Computed values

gaseous IrClBr2⁺, quartet, cation of: dibromochloroiridium by B2GP-PLYP-D3(BJ)//ωB97X-D3(BJ) (remark: a ground state's spin is unsure) -> electronic energy of the S = 1/2 state relative to the S = 3/2 state -0.04 eV
bare NiSi (010) substrate (Pnma axes, b < a, c), C atom (bonded to 3 H and C; one of 3 alike) of intact adsorbed GaEt3, at a coverage of 0.89/nm² by RPBE ΔSCF on r2SCAN+rVV10 geometries (remark: its lab check passed, but had no case like this; the thin slab distorts; the surface is metastable, as it has a lower form; partly dissociated, with a bond stretched by over 18%; at best metastable, as a reacted form is lower) -> C 1s BE (vs. E_F, one-point calibration to experiment) 284.16 eV